Calculated properties

Q: What does HSE06+D3(BJ) give for Li₂NaAs (Fm3̄m)?
A: The calculated Eg^dir is 2.818 eV.

Task: estimate the GW (G0W0 from PBE) result for ScIn2GaO6 (R3).
Answer: calculated Eg^dir 3.628 eV

Task: estimate the HSE06@PBE result for GeSi₃O₈ (C2).
Answer: calculated Eg^dir 6.739 eV

Q: What does PBE0@PBE give for ZnSiN₂ (zinc silicon nitride) (R3m)?
A: The calculated Eg^dir is 2.748 eV.